Formula & Symmetry & Method & Remark & Result \\
\hline
Pb$_3$S$_2$Se & P2$_1$/m & PET-MAD-S 1.6 (machine-learned potential) & - & shear modulus (Hill average) 25.46 GPa; Young's modulus (Hill average) 65.84 GPa; Poisson's ratio (Hill average) 0.293; longitudinal speed of sound in a polycrystal 3.371 km/s; transverse speed of sound in a polycrystal 1.825 km/s; elastic Debye temperature 200.4 K \\
Hf$_4$MoWSi$_4$ (hafnium molybdenum tungsten silicide) & P4/m & PET-OMat-S (machine-learned potential) & - & shear modulus (Hill average) 117.1 GPa; Young's modulus (Hill average) 286.6 GPa; highest zone-centre vibration of the computed cell 455.2 cm⁻¹; energy of mixing from Hf2WSi2 and Hf2MoSi2 in the P4/mbm structure -0.481 meV/atom; Poisson's ratio (Hill average) 0.223; longitudinal speed of sound in a polycrystal 5.471 km/s \\
Cu$_4$In$_2$SnBi intermetallic & Pmm2 & MACE-MPA-0 (machine-learned potential) & - & shear modulus (Hill average) 19.23 GPa; Young's modulus (Hill average) 52.51 GPa; highest zone-centre vibration of the computed cell 202.0 cm⁻¹; energy of mixing from Cu4Sn3Bi and Cu4In3Bi in the Pmm2 structure -3.530 meV/atom; Poisson's ratio (Hill average) 0.365; longitudinal speed of sound in a polycrystal 3.268 km/s \\
Ca$_4$YSe$_5$ (calcium yttrium selenide) & I4/mmm & PET-MAD-S 1.6 (machine-learned potential) & - & shear modulus (Hill average) 34.92 GPa; Young's modulus (Hill average) 85.97 GPa; elastic constant C11 98.73 GPa; elastic constant C12 45.36 GPa; elastic constant C13 18.26 GPa; elastic constant C33 118.5 GPa \\
Bi$_2$ScAlO$_6$ (bismuth scandium aluminum oxide) & R3 & SevenNet-0 (machine-learned potential) & - & shear modulus (Hill average) 50.44 GPa; Young's modulus (Hill average) 130.0 GPa; highest zone-centre vibration of the computed cell 670.1 cm⁻¹; energy of mixing from BiAlO3 and BiScO3 in the R3c structure 7.283 meV/atom; Poisson's ratio (Hill average) 0.288; longitudinal speed of sound in a polycrystal 4.699 km/s \\
Fe$_4$Pt$_3$Cu$_2$ intermetallic & C2/m & EAM (force field) & - & shear modulus (Hill average) 39.62 GPa; Young's modulus (Hill average) 110.5 GPa; highest zone-centre vibration of the computed cell 257.8 cm⁻¹; Poisson's ratio (Hill average) 0.394; longitudinal speed of sound in a polycrystal 4.005 km/s; transverse speed of sound in a polycrystal 1.673 km/s \\
Sc$_4$CSn$_2$ & I4/mmm & DFT (PBEsol) & - & shear modulus (Hill average) 47.21 GPa; Young's modulus (Hill average) 119.6 GPa; elastic constant C11 194.2 GPa; elastic constant C12 33.09 GPa; elastic constant C13 32.59 GPa; elastic constant C33 182.4 GPa \\
ScNi8P2 & C2/m & MACE-MPA-0 (machine-learned potential) & - & shear modulus (Hill average) 69.22 GPa; Young's modulus (Hill average) 183.7 GPa; Poisson's ratio (Hill average) 0.327; longitudinal speed of sound in a polycrystal 6.062 km/s; transverse speed of sound in a polycrystal 3.076 km/s; elastic Debye temperature 449.7 K \\
ordered In$_{0.5}$Ga$_{0.5}$Se$_{0.125}$S$_{0.125}$Te$_{0.75}$ & Pm, No. 6 & PET-MAD-S 1.6 (machine-learned potential) & - & shear modulus (Hill average) 17.83 GPa; Young's modulus (Hill average) 46.28 GPa; highest zone-centre vibration of the computed cell 164.1 cm⁻¹; energy of mixing from In2Ga2SeTe3 and In2Ga2STe3 in the R3m structure -0.034 meV/atom; Poisson's ratio (Hill average) 0.298; longitudinal speed of sound in a polycrystal 3.119 km/s \\
La$_2$InGe (lanthanum indium germanide) & Amm2 & PET-OMat-S (machine-learned potential) & - & shear modulus (Hill average) 26.35 GPa; Young's modulus (Hill average) 67.39 GPa; Poisson's ratio (Hill average) 0.279; longitudinal speed of sound in a polycrystal 3.656 km/s; transverse speed of sound in a polycrystal 2.024 km/s; elastic Debye temperature 216.0 K \\
La2Cu5Au & Amm2 & PET-OMat-S (machine-learned potential) & - & shear modulus (Hill average) 22.06 GPa; Young's modulus (Hill average) 60.33 GPa; highest zone-centre vibration of the computed cell 192.8 cm⁻¹; energy of mixing from LaAu3 and LaCu3 in the P63/mmc structure -7.168 meV/atom; Poisson's ratio (Hill average) 0.367; longitudinal speed of sound in a polycrystal 3.550 km/s \\
HgCdZn$_2$TeSe$_3$ & Cm & Stillinger-Weber (force field) & - & shear modulus (Hill average) 26.67 GPa; Young's modulus (Hill average) 69.64 GPa; highest zone-centre vibration of the computed cell 305.1 cm⁻¹; energy of mixing from Zn2CdHgSe4 and Zn2CdHgTe4 in the I-42m structure 9.656 meV/atom; Poisson's ratio (Hill average) 0.305; longitudinal speed of sound in a polycrystal 3.890 km/s \\
Fe$_3$Co$_2$ intermetallic & I4/mmm & EAM (force field) & - & shear modulus (Hill average) 71.04 GPa; Young's modulus (Hill average) 188.8 GPa; elastic constant C11 221.9 GPa; elastic constant C12 164.2 GPa; elastic constant C13 164.4 GPa; elastic constant C33 224.2 GPa \\
NaAg4Cl5 & I4/mmm & PET-MAD-S 1.6+D3(BJ) (machine-learned potential) & - & shear modulus (Hill average) 7.37 GPa; Young's modulus (Hill average) 20.96 GPa; elastic constant C11 55.62 GPa; elastic constant C12 46.26 GPa; elastic constant C13 30.92 GPa; elastic constant C33 73.35 GPa \\
Mg3CdTi4N8 & P1 & PET-OMat-S+D3(BJ) (machine-learned potential) & - & shear modulus (Hill average) 49.88 GPa; Young's modulus (Hill average) 133.9 GPa; highest zone-centre vibration of the computed cell 784.6 cm⁻¹; Poisson's ratio (Hill average) 0.343; longitudinal speed of sound in a polycrystal 7.218 km/s; transverse speed of sound in a polycrystal 3.530 km/s \\
MnFeHfSi$_2$ (manganese iron hafnium silicide) & I-4m2 & SevenNet-l3i5 (machine-learned potential) & - & shear modulus (Hill average) 55.40 GPa; Young's modulus (Hill average) 148.8 GPa; elastic constant C11 217.7 GPa; elastic constant C12 163.4 GPa; elastic constant C13 115.7 GPa; elastic constant C33 208.9 GPa \\
TaNbNi & Fmmm & PET-OMat-S (machine-learned potential) & - & shear modulus (Hill average) 64.11 GPa; Young's modulus (Hill average) 173.2 GPa; Poisson's ratio (Hill average) 0.351; longitudinal speed of sound in a polycrystal 4.884 km/s; transverse speed of sound in a polycrystal 2.339 km/s; elastic Debye temperature 312.7 K \\
HfTa$_2$WC$_4$ (hafnium tantalum tungsten carbide) & Cm & PET-OMat-S (machine-learned potential) & - & shear modulus (Hill average) 178.9 GPa; Young's modulus (Hill average) 447.4 GPa; highest zone-centre vibration of the computed cell 681.4 cm⁻¹; Poisson's ratio (Hill average) 0.250; longitudinal speed of sound in a polycrystal 6.153 km/s; transverse speed of sound in a polycrystal 3.553 km/s \\
Al$_2$GaInP$_2$SbAs & Cm & DFT (PBEsol) & - & shear modulus (Hill average) 32.58 GPa; Young's modulus (Hill average) 83.85 GPa; highest zone-centre vibration of the computed cell 391.2 cm⁻¹; energy of mixing from InGaAl2P2Sb2 and InGaAl2P2As2 in the Cm structure 17.23 meV/atom; Poisson's ratio (Hill average) 0.287; Vickers hardness (empirical estimate) 4.919 GPa \\
GaAlB2N4 & P3m1 & MACE-MPA-0 (machine-learned potential) & - & shear modulus (Hill average) 129.2 GPa; Young's modulus (Hill average) 329.9 GPa; elastic constant C11 421.2 GPa; elastic constant C12 155.9 GPa; elastic constant C13 110.3 GPa; elastic constant C33 644.2 GPa \\
TiSiGe & Pm & hybrid DFT (HSE06) & - & shear modulus (Hill average) 101.5 GPa; Young's modulus (Hill average) 242.7 GPa; Poisson's ratio (Hill average) 0.195; longitudinal speed of sound in a polycrystal 6.981 km/s; transverse speed of sound in a polycrystal 4.295 km/s; elastic Debye temperature 572.9 K \\
SnHgS$_2$ (tin mercury sulfide) & R-3m & PET-OMAD-S (machine-learned potential) & - & shear modulus (Hill average) 13.70 GPa; Young's modulus (Hill average) 34.83 GPa; elastic constant C11 85.48 GPa; elastic constant C12 24.96 GPa; elastic constant C13 10.36 GPa; elastic constant C33 21.45 GPa \\
SrCaPd2P2 & Pmm2 & hybrid DFT (HSE06) & doubtful: the cell's symmetry or starting geometry may have kept it from a lower structure & shear modulus (Hill average) 33.84 GPa; Young's modulus (Hill average) 89.25 GPa \\
Ag8Cu & C2/m & SevenNet-0 (machine-learned potential) & - & shear modulus (Hill average) 16.60 GPa; Young's modulus (Hill average) 46.98 GPa; Poisson's ratio (Hill average) 0.415; longitudinal speed of sound in a polycrystal 3.418 km/s; transverse speed of sound in a polycrystal 1.301 km/s; elastic Debye temperature 169.5 K \\